Relaxed structures from a DFT study of CoCp2 adsorbed on Co/Si-terminated CoSi(100) precovered with 10.2 H per nm²

They can include metastable forms and reference structures, such as a clean host or a free molecule. Learned potentials proposed many of the starting structures, and made any amorphous part.

A slab (C10Co65H26Si64, net moment 0.3 μB), relaxed in rev-vdW-DF2 with the first 64 atoms held:
165
Lattice="12.4992 0 0 0 12.4992 0 0 0 27.5" pbc="T T F"
Co 0 2.219 6
Co 6.25 2.219 6
Co 3.125 5.344 6
Co 9.374 5.344 6
Co 0 8.469 6
Co 6.25 8.469 6
Co 3.125 11.594 6
Co 9.374 11.594 6
Si 0.983 0 6.055
Si 7.232 0 6.055
Si 4.107 3.125 6.055
Si 10.357 3.125 6.055
Si 0.983 6.25 6.055
Si 7.232 6.25 6.055
Si 4.107 9.374 6.055
Si 10.357 9.374 6.055
Si 4.687 0.58 6.874
Si 10.937 0.58 6.874
Co 2.468 1.562 6.929
Co 8.718 1.562 6.929
Si 1.562 3.704 6.874
Si 7.812 3.704 6.874
Co 5.593 4.687 6.929
Co 11.842 4.687 6.929
Si 4.687 6.829 6.874
Si 10.937 6.829 6.874
Co 2.468 7.812 6.929
Co 8.718 7.812 6.929
Si 1.562 9.954 6.874
Si 7.812 9.954 6.874
Co 5.593 10.937 6.929
Co 11.842 10.937 6.929
Co 4.687 2.468 8.21
Co 10.937 2.468 8.21
Co 1.562 5.593 8.21
Co 7.812 5.593 8.21
Co 4.687 8.718 8.21
Co 10.937 8.718 8.21
Co 1.562 11.842 8.21
Co 7.812 11.842 8.21
Si 0.58 1.562 8.264
Si 6.829 1.562 8.264
Si 3.704 4.687 8.264
Si 9.954 4.687 8.264
Si 0.58 7.812 8.264
Si 6.829 7.812 8.264
Si 3.704 10.937 8.264
Si 9.954 10.937 8.264
Co 5.344 0 9.138
Co 11.594 0 9.138
Si 3.125 0.983 9.084
Si 9.374 0.983 9.084
Co 2.219 3.125 9.138
Co 8.469 3.125 9.138
Si 0 4.107 9.084
Si 6.25 4.107 9.084
Co 5.344 6.25 9.138
Co 11.594 6.25 9.138
Si 3.125 7.232 9.084
Si 9.374 7.232 9.084
Co 2.219 9.374 9.138
Co 8.469 9.374 9.138
Si 0 10.357 9.084
Si 6.25 10.357 9.084
Co 0.011 2.22 10.42
Co 6.261 2.222 10.42
Co 3.135 5.344 10.42
Co 9.385 5.345 10.422
Co 0.012 8.47 10.42
Co 6.26 8.469 10.421
Co 3.135 11.594 10.421
Co 9.386 11.595 10.421
Si 0.986 0.005 10.49
Si 7.237 0.007 10.487
Si 4.11 3.129 10.487
Si 10.361 3.13 10.49
Si 0.986 6.254 10.488
Si 7.236 6.254 10.488
Si 4.111 9.38 10.488
Si 10.362 9.38 10.487
Si 4.695 0.568 11.288
Si 10.947 0.569 11.289
Si 1.57 3.692 11.29
Si 7.824 3.694 11.289
Si 4.694 6.817 11.287
Si 10.948 6.818 11.287
Si 1.572 9.943 11.29
Si 7.822 9.945 11.287
Co 2.464 1.563 11.365
Co 8.715 1.565 11.365
Co 5.588 4.688 11.365
Co 11.838 4.689 11.367
Co 2.464 7.815 11.362
Co 8.715 7.816 11.361
Co 5.589 10.94 11.36
Co 11.841 10.937 11.365
Co 4.713 2.444 12.588
Co 10.965 2.446 12.592
Co 1.587 5.572 12.592
Co 7.834 5.573 12.594
Co 4.714 8.694 12.59
Co 10.968 8.697 12.589
Co 1.591 11.821 12.592
Co 7.84 11.825 12.589
Si 0.577 1.505 12.839
Si 6.828 1.504 12.837
Si 3.696 4.625 12.831
Si 9.951 4.63 12.839
Si 0.577 7.756 12.837
Si 6.827 7.753 12.823
Si 3.703 10.88 12.839
Si 9.953 10.883 12.833
Si 3.196 0.889 13.476
Si 9.448 0.889 13.475
Co 2.207 3.046 13.545
Co 8.46 3.047 13.549
Si 0.071 4.013 13.477
Si 6.322 3.998 13.462
Co 11.58 6.174 13.55
Si 3.188 7.135 13.464
Si 9.448 7.139 13.459
Co 2.213 9.295 13.549
Co 8.464 9.305 13.543
Si 0.074 10.263 13.477
Si 6.321 10.27 13.46
Co 5.332 12.424 13.543
Co 11.582 12.42 13.544
Co 5.316 6.16 13.55
H 5.527 5.033 14.647
H 2.434 1.943 14.667
H 8.679 1.94 14.667
H 11.801 5.066 14.668
H 2.433 8.181 14.667
H 8.675 8.19 14.654
H 5.553 11.326 14.664
H 11.807 11.319 14.667
H 5.478 0.715 14.792
H 11.724 0.713 14.792
H 2.349 3.837 14.794
H 8.624 3.829 14.804
H 5.288 6.886 14.84
H 11.731 6.965 14.8
H 2.367 10.095 14.793
H 8.716 10.129 14.758
H 7.538 6.188 15.588
H 5.587 8.732 15.708
C 7.682 6.193 16.668
C 5.757 8.871 16.774
H 7.64 10.082 16.823
H 9.525 7.444 16.935
H 5.907 5.023 17.381
C 8.724 6.86 17.383
C 6.843 9.583 17.371
C 6.812 5.577 17.62
H 4.081 7.689 17.679
C 4.961 8.311 17.82
Co 6.887 7.605 17.936
C 8.495 6.663 18.781
C 6.723 9.459 18.79
C 7.312 5.869 18.929
C 5.559 8.67 19.069
H 7.412 9.863 19.527
H 9.096 7.07 19.591
H 6.858 5.567 19.869
H 5.21 8.373 20.055

A slab (C10Co65H26Si64, net moment 0.3 μB), relaxed in rev-vdW-DF2 with the first 64 atoms held:
165
Lattice="12.4992 0 0 0 12.4992 0 0 0 27.5" pbc="T T F"
Co 0 2.219 6
Co 6.25 2.219 6
Co 3.125 5.344 6
Co 9.374 5.344 6
Co 0 8.469 6
Co 6.25 8.469 6
Co 3.125 11.594 6
Co 9.374 11.594 6
Si 0.983 0 6.055
Si 7.232 0 6.055
Si 4.107 3.125 6.055
Si 10.357 3.125 6.055
Si 0.983 6.25 6.055
Si 7.232 6.25 6.055
Si 4.107 9.374 6.055
Si 10.357 9.374 6.055
Si 4.687 0.58 6.874
Si 10.937 0.58 6.874
Co 2.468 1.562 6.929
Co 8.718 1.562 6.929
Si 1.562 3.704 6.874
Si 7.812 3.704 6.874
Co 5.593 4.687 6.929
Co 11.842 4.687 6.929
Si 4.687 6.829 6.874
Si 10.937 6.829 6.874
Co 2.468 7.812 6.929
Co 8.718 7.812 6.929
Si 1.562 9.954 6.874
Si 7.812 9.954 6.874
Co 5.593 10.937 6.929
Co 11.842 10.937 6.929
Co 4.687 2.468 8.21
Co 10.937 2.468 8.21
Co 1.562 5.593 8.21
Co 7.812 5.593 8.21
Co 4.687 8.718 8.21
Co 10.937 8.718 8.21
Co 1.562 11.842 8.21
Co 7.812 11.842 8.21
Si 0.58 1.562 8.264
Si 6.829 1.562 8.264
Si 3.704 4.687 8.264
Si 9.954 4.687 8.264
Si 0.58 7.812 8.264
Si 6.829 7.812 8.264
Si 3.704 10.937 8.264
Si 9.954 10.937 8.264
Co 5.344 0 9.138
Co 11.594 0 9.138
Si 3.125 0.983 9.084
Si 9.374 0.983 9.084
Co 2.219 3.125 9.138
Co 8.469 3.125 9.138
Si 0 4.107 9.084
Si 6.25 4.107 9.084
Co 5.344 6.25 9.138
Co 11.594 6.25 9.138
Si 3.125 7.232 9.084
Si 9.374 7.232 9.084
Co 2.219 9.374 9.138
Co 8.469 9.374 9.138
Si 0 10.357 9.084
Si 6.25 10.357 9.084
Co 0.011 2.221 10.421
Co 6.261 2.219 10.421
Co 3.136 5.343 10.421
Co 9.387 5.345 10.42
Co 0.009 8.469 10.42
Co 6.261 8.469 10.421
Co 3.135 11.596 10.421
Co 9.385 11.595 10.42
Si 0.985 0.007 10.488
Si 7.236 0.005 10.489
Si 4.112 3.128 10.488
Si 10.361 3.13 10.489
Si 0.986 6.253 10.486
Si 7.238 6.254 10.488
Si 4.112 9.381 10.486
Si 10.359 9.38 10.489
Si 4.698 0.569 11.289
Si 10.945 0.569 11.29
Si 1.571 3.692 11.289
Si 7.824 3.691 11.288
Si 4.7 6.818 11.287
Si 10.945 6.817 11.29
Si 1.568 9.946 11.286
Si 7.821 9.942 11.29
Co 2.465 1.565 11.365
Co 8.714 1.562 11.365
Co 5.592 4.689 11.364
Co 11.839 4.69 11.367
Co 2.463 7.816 11.356
Co 8.714 7.812 11.365
Co 5.59 10.938 11.364
Co 11.837 10.939 11.363
Co 4.713 2.446 12.593
Co 10.965 2.448 12.592
Co 1.589 5.571 12.59
Co 7.843 5.569 12.589
Co 4.713 8.697 12.59
Co 10.962 8.697 12.591
Co 1.587 11.825 12.589
Co 7.839 11.82 12.592
Si 0.577 1.505 12.84
Si 6.827 1.502 12.839
Si 3.704 4.626 12.822
Si 9.953 4.631 12.84
Si 0.576 7.756 12.823
Si 6.827 7.755 12.832
Si 3.702 10.883 12.829
Si 9.95 10.879 12.839
Si 3.192 7.138 13.448
Si 3.197 0.885 13.473
Si 9.446 0.888 13.476
Co 8.458 3.046 13.544
Si 0.072 4.012 13.473
Si 6.325 4.006 13.468
Co 5.345 6.169 13.546
Si 9.445 7.136 13.475
Co 2.203 9.307 13.534
Co 8.455 9.294 13.547
Si 0.065 10.265 13.471
Si 6.32 10.262 13.475
Co 5.332 12.42 13.545
Co 11.58 12.422 13.543
Co 2.202 3.044 13.551
Co 11.584 6.174 13.555
H 2.398 8.181 14.636
H 2.44 1.941 14.666
H 8.687 1.945 14.667
H 5.552 5.056 14.662
H 11.807 5.055 14.666
H 8.68 8.189 14.668
H 2.371 10.144 14.75
H 5.557 11.317 14.669
H 11.81 11.322 14.666
H 5.483 0.717 14.79
H 11.718 0.718 14.791
H 2.24 3.794 14.832
H 8.598 3.837 14.794
H 5.618 6.961 14.776
H 11.681 6.971 14.808
H 8.599 10.09 14.793
H 3.518 5.499 15.833
H 4.513 8.683 15.766
H 1.165 6.785 16.201
C 3.023 5.667 16.788
C 4.361 8.737 16.843
C 1.79 6.362 16.986
H 2.409 9.819 16.996
C 3.245 9.34 17.499
H 6.118 7.604 17.649
C 5.207 8.166 17.842
Co 3.331 7.336 17.959
C 3.539 5.301 18.069
H 4.479 4.786 18.249
C 1.544 6.427 18.393
H 0.698 6.918 18.868
C 3.402 9.147 18.908
C 2.625 5.77 19.065
C 4.617 8.42 19.121
H 2.704 9.466 19.678
H 2.743 5.672 20.141
H 5.004 8.09 20.082

A slab (C10Co65H26Si64), relaxed in rev-vdW-DF2 with the first 64 atoms held:
165
Lattice="12.4992 0 0 0 12.4992 0 0 0 27.5" pbc="T T F"
Co 0 2.219 6
Co 6.25 2.219 6
Co 3.125 5.344 6
Co 9.374 5.344 6
Co 0 8.469 6
Co 6.25 8.469 6
Co 3.125 11.594 6
Co 9.374 11.594 6
Si 0.983 0 6.055
Si 7.232 0 6.055
Si 4.107 3.125 6.055
Si 10.357 3.125 6.055
Si 0.983 6.25 6.055
Si 7.232 6.25 6.055
Si 4.107 9.374 6.055
Si 10.357 9.374 6.055
Si 4.687 0.58 6.874
Si 10.937 0.58 6.874
Co 2.468 1.562 6.929
Co 8.718 1.562 6.929
Si 1.562 3.704 6.874
Si 7.812 3.704 6.874
Co 5.593 4.687 6.929
Co 11.842 4.687 6.929
Si 4.687 6.829 6.874
Si 10.937 6.829 6.874
Co 2.468 7.812 6.929
Co 8.718 7.812 6.929
Si 1.562 9.954 6.874
Si 7.812 9.954 6.874
Co 5.593 10.937 6.929
Co 11.842 10.937 6.929
Co 4.687 2.468 8.21
Co 10.937 2.468 8.21
Co 1.562 5.593 8.21
Co 7.812 5.593 8.21
Co 4.687 8.718 8.21
Co 10.937 8.718 8.21
Co 1.562 11.842 8.21
Co 7.812 11.842 8.21
Si 0.58 1.562 8.264
Si 6.829 1.562 8.264
Si 3.704 4.687 8.264
Si 9.954 4.687 8.264
Si 0.58 7.812 8.264
Si 6.829 7.812 8.264
Si 3.704 10.937 8.264
Si 9.954 10.937 8.264
Co 5.344 0 9.138
Co 11.594 0 9.138
Si 3.125 0.983 9.084
Si 9.374 0.983 9.084
Co 2.219 3.125 9.138
Co 8.469 3.125 9.138
Si 0 4.107 9.084
Si 6.25 4.107 9.084
Co 5.344 6.25 9.138
Co 11.594 6.25 9.138
Si 3.125 7.232 9.084
Si 9.374 7.232 9.084
Co 2.219 9.374 9.138
Co 8.469 9.374 9.138
Si 0 10.357 9.084
Si 6.25 10.357 9.084
Co 6.243 2.21 10.434
Co 12.491 2.216 10.432
Co 3.133 5.333 10.416
Co 9.384 5.346 10.419
Co 0.021 8.473 10.429
Co 6.262 8.468 10.42
Co 3.138 11.591 10.42
Co 9.388 11.593 10.415
Si 0.99 0.005 10.483
Si 7.241 0.004 10.482
Si 4.109 3.129 10.493
Si 10.357 3.137 10.492
Si 0.98 6.258 10.485
Si 7.235 6.257 10.483
Si 4.116 9.376 10.481
Si 10.365 9.377 10.484
Si 4.699 0.564 11.297
Si 10.943 0.574 11.29
Si 1.559 3.685 11.287
Si 7.808 3.689 11.288
Si 4.7 6.817 11.282
Si 10.954 6.821 11.29
Co 2.474 7.813 11.322
Si 1.583 9.932 11.303
Si 7.825 9.938 11.282
Co 11.836 10.945 11.346
Co 2.49 1.557 11.362
Co 8.74 1.563 11.357
Co 5.589 4.68 11.368
Co 11.835 4.686 11.376
Co 8.721 7.817 11.36
Co 5.593 10.933 11.364
Co 1.58 5.581 12.575
Co 7.834 5.59 12.578
Co 4.715 8.697 12.593
Co 10.973 8.7 12.589
Co 1.591 11.813 12.587
Co 7.846 11.811 12.577
Co 4.721 2.44 12.661
Co 10.964 2.448 12.657
Si 0.602 1.474 12.789
Si 6.857 1.464 12.795
Si 3.682 4.66 12.792
Si 9.927 4.671 12.794
Si 6.831 7.755 12.832
Si 3.69 10.865 12.801
Si 9.953 10.874 12.824
Si 0.605 7.753 12.883
Si 3.194 7.117 13.404
Si 0.065 10.272 13.421
Si 3.187 0.87 13.489
Si 9.431 0.877 13.485
Co 2.175 3.055 13.517
Co 8.423 3.053 13.516
Si 0.073 4.035 13.51
Si 6.329 4.035 13.506
Co 5.335 6.177 13.529
Co 11.574 6.191 13.54
Si 9.442 7.148 13.476
Co 8.462 9.297 13.543
Si 6.332 10.254 13.465
Co 5.338 12.401 13.54
Co 11.573 12.413 13.53
Co 2.212 9.244 13.606
H 5.077 2.938 14.111
H 11.313 2.935 14.109
H 2.42 1.923 14.642
H 8.676 1.935 14.644
H 11.724 11.324 14.634
H 5.545 5.082 14.663
H 11.796 5.083 14.666
H 8.684 8.201 14.671
H 5.578 11.301 14.662
H 5.472 0.641 14.822
H 11.704 0.618 14.832
H 2.209 3.838 14.781
H 8.396 3.816 14.791
H 5.51 6.995 14.762
H 11.778 7.02 14.763
H 8.615 10.097 14.786
H 4.018 9.256 15.524
C 3.005 9.637 15.638
C 1.794 8.816 15.74
H 1.756 7.729 15.778
C 2.69 10.94 16.187
H 3.383 11.777 16.234
C 0.792 9.637 16.397
H 12.278 9.314 16.63
C 1.317 10.956 16.574
H 0.769 11.816 16.953
Co 2.35 9.621 17.677
H 3.247 7.039 18.378
H 5.012 9.088 18.425
C 3.058 8.031 18.781
C 3.992 9.117 18.802
C 1.822 8.5 19.32
H 0.906 7.923 19.413
C 3.336 10.255 19.365
H 3.768 11.243 19.495
C 1.992 9.877 19.68
H 1.226 10.527 20.095

A slab (C10Co65H26Si64, net moment 0.3 μB), relaxed in rev-vdW-DF2 with the first 64 atoms held:
165
Lattice="12.4992 0 0 0 12.4992 0 0 0 27.5" pbc="T T F"
Co 0 2.219 6
Co 6.25 2.219 6
Co 3.125 5.344 6
Co 9.374 5.344 6
Co 0 8.469 6
Co 6.25 8.469 6
Co 3.125 11.594 6
Co 9.374 11.594 6
Si 0.983 0 6.055
Si 7.232 0 6.055
Si 4.107 3.125 6.055
Si 10.357 3.125 6.055
Si 0.983 6.25 6.055
Si 7.232 6.25 6.055
Si 4.107 9.374 6.055
Si 10.357 9.374 6.055
Si 4.687 0.58 6.874
Si 10.937 0.58 6.874
Co 2.468 1.562 6.929
Co 8.718 1.562 6.929
Si 1.562 3.704 6.874
Si 7.812 3.704 6.874
Co 5.593 4.687 6.929
Co 11.842 4.687 6.929
Si 4.687 6.829 6.874
Si 10.937 6.829 6.874
Co 2.468 7.812 6.929
Co 8.718 7.812 6.929
Si 1.562 9.954 6.874
Si 7.812 9.954 6.874
Co 5.593 10.937 6.929
Co 11.842 10.937 6.929
Co 4.687 2.468 8.21
Co 10.937 2.468 8.21
Co 1.562 5.593 8.21
Co 7.812 5.593 8.21
Co 4.687 8.718 8.21
Co 10.937 8.718 8.21
Co 1.562 11.842 8.21
Co 7.812 11.842 8.21
Si 0.58 1.562 8.264
Si 6.829 1.562 8.264
Si 3.704 4.687 8.264
Si 9.954 4.687 8.264
Si 0.58 7.812 8.264
Si 6.829 7.812 8.264
Si 3.704 10.937 8.264
Si 9.954 10.937 8.264
Co 5.344 0 9.138
Co 11.594 0 9.138
Si 3.125 0.983 9.084
Si 9.374 0.983 9.084
Co 2.219 3.125 9.138
Co 8.469 3.125 9.138
Si 0 4.107 9.084
Si 6.25 4.107 9.084
Co 5.344 6.25 9.138
Co 11.594 6.25 9.138
Si 3.125 7.232 9.084
Si 9.374 7.232 9.084
Co 2.219 9.374 9.138
Co 8.469 9.374 9.138
Si 0 10.357 9.084
Si 6.25 10.357 9.084
Co 0.01 2.22 10.42
Co 6.26 2.221 10.421
Co 3.136 5.346 10.421
Co 9.386 5.344 10.421
Co 0.013 8.47 10.42
Co 6.261 8.468 10.421
Co 3.134 11.594 10.42
Co 9.386 11.594 10.421
Si 0.985 0.005 10.489
Si 7.236 0.007 10.486
Si 4.11 3.132 10.488
Si 10.361 3.13 10.489
Si 0.987 6.255 10.49
Si 7.237 6.253 10.488
Si 4.11 9.378 10.487
Si 10.363 9.379 10.488
Si 4.693 0.572 11.286
Si 10.947 0.568 11.29
Si 1.571 3.694 11.29
Si 7.822 3.693 11.289
Si 4.696 6.817 11.289
Si 10.949 6.816 11.288
Si 1.571 9.942 11.291
Si 7.825 9.943 11.286
Co 2.462 1.565 11.362
Co 8.715 1.564 11.363
Co 5.589 4.69 11.366
Co 11.84 4.687 11.365
Co 2.465 7.815 11.367
Co 8.716 7.813 11.363
Co 5.588 10.941 11.357
Co 11.839 10.937 11.365
Co 10.964 2.446 12.592
Co 4.713 2.45 12.59
Co 1.591 5.572 12.592
Co 7.839 5.571 12.592
Co 4.714 8.696 12.59
Co 10.968 8.693 12.589
Co 1.587 11.821 12.592
Co 7.837 11.822 12.589
Si 0.575 1.505 12.839
Si 6.827 1.508 12.829
Si 3.702 4.631 12.841
Si 9.952 4.627 12.839
Si 0.579 7.756 12.841
Si 6.829 7.751 12.823
Si 3.7 10.881 12.825
Si 9.952 10.88 12.832
Si 6.318 10.261 13.446
Si 3.189 0.89 13.47
Si 9.445 0.889 13.474
Co 2.207 3.048 13.543
Co 8.457 3.046 13.545
Si 0.072 4.013 13.476
Si 6.322 4.011 13.474
Co 11.583 6.17 13.544
Si 3.197 7.137 13.475
Si 9.45 7.131 13.468
Co 8.47 9.293 13.545
Si 0.071 10.261 13.476
Co 5.324 12.431 13.537
Co 11.579 12.419 13.548
Co 5.33 6.171 13.552
Co 2.211 9.298 13.554
H 5.527 11.305 14.636
H 2.437 1.946 14.666
H 8.684 1.944 14.669
H 5.562 5.066 14.666
H 11.812 5.069 14.667
H 2.434 8.183 14.668
H 8.668 8.18 14.661
H 11.804 11.314 14.669
H 11.723 0.717 14.794
H 5.452 0.753 14.768
H 2.343 3.842 14.791
H 8.608 3.842 14.791
H 5.395 6.931 14.826
H 11.723 6.961 14.794
H 2.325 10.092 14.808
H 8.744 10.084 14.774
H 7.646 11.925 15.63
H 6.601 8.711 15.875
H 4.353 10.14 16.35
C 7.62 11.984 16.717
C 6.183 8.94 16.853
H 5.752 0.66 17.087
C 5.004 9.706 17.108
H 9.4 10.765 17.321
C 6.614 0.137 17.493
C 8.544 11.368 17.615
Co 6.652 10.63 17.944
C 6.764 8.59 18.11
H 7.689 8.033 18.246
C 4.856 9.83 18.525
C 6.919 12.431 18.876
H 4.071 10.381 19.036
C 8.113 11.645 18.952
C 5.944 9.138 19.147
H 6.328 0.28 19.719
H 8.589 11.292 19.863
H 6.131 9.07 20.216
